Calculated properties

BaAl2Se4 in P4/nbm; DD-RSH-CAM with spin-orbit coupling; theoretical energy by which the lowest direct gap exceeds the band gap with the DD-RSH-CAM functional: 0.18 eV
Ti6Nb2N in P-3m1; r2SCAN meta-GGA; total magnetic moment per atom: 0.00 μB/atom
MgTiSeCl3 in P3m1, bands: r2scan; constrained RPA (on r2SCAN's bands without spin); U_cRPA (frontier d bands): 2.9 eV; JH (cRPA, frontier d bands): 0.34 eV; frontier d-band interaction-to-bandwidth ratio U/W (cRPA): 2.08; ratio (cost of electron transfer between two ions)/(orbital broadening by hopping): 1.26
tetragonal BaTcSbF in P4/nmm, #129; r2SCAN meta-GGA; D_calc: 6.74 g/cc; signed distance to the hull of all other phases (positive above): 126 meV atom⁻¹; energy of cohesion: 4.72 eV atom⁻¹; N(EF): 0.31 per eV per atom